Computed values

* HfF4(100) surface, ligand transfer F* + Sn(CH3)4 → CH3* + SnF(CH3)3, which hands CH3 to a top Hf atom (originally bonded to 6 F), periodic surface cell, 1.52 nm² in area: r2SCAN+rVV10 carbon-hafnium distance in the transition-state geometry, for the bond that forms 2.27 Å, tin-fluorine distance in the transition-state geometry, for the bond that forms 2.65 Å, interatomic Sn-C distance in the activated complex (bond cleaved by the reaction) 2.76 Å, interatomic F-Hf distance in the activated complex (bond cleaved by the reaction) 1.98 Å, lower bound on the barrier's imaginary frequency along the reaction coordinate at the transition state 65 cm^-1
* MoF6* → MoF5* + F* on Mo-precovered, Si-terminated Mo3Si(110) (17.7 Mo/nm²), slab area 1.35 × 10⁻¹⁴ cm² per cell: harmonic transition-state theory on rev-vdW-DF2 (remark: this method missed its lab check on clean surfaces' barriers; it may split as it lands; no saddle, as the path falls straight to the products; may be too fast, as any rise to the separated fragments isn't counted) decadic logarithm of the forward rate coefficient in s⁻¹ at 200 °C 12.4, decadic logarithm of the forward rate coefficient in s⁻¹ at 300 °C 12.4, decadic logarithm of the forward rate coefficient in s⁻¹ at 400 °C 12.4